Simulation summary

Within r2SCAN, MgZn5STe5 (Pm) is found to have a volume of 28 Å³/atom.
A Sb_P center (3-fold site) in Ca3Cu2Zn2P4 (P-3m1) (1 out of 12) was studied in LDA (remark: doubtful: it includes the strain energy of another functional's geometry), where its substitution energy equals 1.1 eV.
Co2Cu3AgAl4 (Amm2) was studied in r2SCAN, where its net magnetic moment equals 0.4 μB/atom.
Within PBEsol, Mn6Fe6Co2Ni (Cm) is found to have a volume of 10 Å³/atom.
Within r2SCAN, normal spinel NiAl2O4 (remark: doubtful: this method may have relaxed the cell to another structure than the given one) is found to have a density of states within about 0.4 eV of the Fermi level of 0.125 states/eV per atom and a largest spin moment on one atom of 1.642 μB.
The (11-20) face of CaYPt4In2 (P-6m2) (film thickness 6.8 Å) was studied in PBEsol (remark: doubtful), where its density of states within about 0.2 eV of the Fermi level equals 0.395 states/eV per atom.
Within LDA, the (110) face of V4MoIr5 (P4/mmm) (film thickness 3.9 Å) (remark: doubtful: it includes the strain energy of another functional's geometry) is found to have a surface energy of 3.7 J/m2.
Within SevenNet-l3i5 (machine-learned potential), ZrNiCuSi2 (I-4m2) is found to have a volume of 14 Å³/atom.
The (110) surface of NbAu4Ag (P4/mmm) (8.1 Å film) was studied in HSE06, where its calculated band gap equals 0.0 eV.
A Ru_Ti center in Rb2TiF5 (P4/mmm) (1 out of 4) was studied in PBEsol, where its substitution energy equals 6.4 eV.
ordered Ta2.5Nb0.5Rh (P-4m2) was studied in HSE06, where its density of states within about 0.4 eV of the Fermi level equals 0.453 states/eV per atom.
In experiments on bulk BaCrO4 (Pnma), the band gap is 2.6 eV. The (001) face of BaCrO4 (Cmcm) (film thickness 7.9 Å) was studied in PBEsol, where its calculated smallest direct gap equals 2.687 eV.